crystal, system, functional, remark, shortest Zn–Si interatomic distance [Å], 2nd to 4th shortest Zn–Si interatomic distance [Å]
Si, "point defect Zn(Si), charge-neutral, N↑ − N↓ = 2", DFT-r2SCAN, "rough, as its electronic state depends on the k-points", 2.32, 2.41